Computed values

Ta2VC2Si (I4mm), neutral Ta vacancy (5-fold site), 30-atom cell, from the pure elements by DFT (PBEsol) => formation enthalpy 4.81 eV
Sn4S5Te3 (Pm, no. 6), S_{Te}^0 (site 2 of 3), 24-atom cell, chemical potentials of the pure elements by r2SCAN+D3(BJ) => formation enthalpy -0.77 eV
Pb7F12Cl2 (P-6, no. 174), V_{Pb}^0 (next to 7 F), 42-atom cell, chemical potentials of the pure elements by DFT (r2SCAN) (remark: doubtful: two programs disagree under PBEsol) => formation enthalpy 5.85 eV
W3Ni2N (P4132, no. 213), V_{W}^0, 24-atom cell, chemical potentials of the pure elements by DFT (LDA) (remark: doubtful: it includes the strain energy of another functional's geometry) => formation enthalpy 2.69 eV
GeSi2C2Sn (P63mc), neutral Sn-on-Si antisite (3-fold site), 36-atom cell, from the pure elements by DFT (r2SCAN) => formation enthalpy -0.18 eV
NiSO4 (Cmcm), neutral O interstitial, 48-atom cell, from the pure elements by DFT (PBEsol) (remark: not the ground state) => formation enthalpy 2.11 eV
TiMoB4 (P6/mmm), neutral B vacancy, 24-atom cell, from the pure elements by r2SCAN-L => formation enthalpy 0.58 eV
Cs2PdH2 (Pnnm, no. 58), V_{Pd}^0, 30-atom cell, chemical potentials of the pure elements by mBEEF (remark: doubtful: it includes the strain energy of another functional's geometry) => formation enthalpy 0.97 eV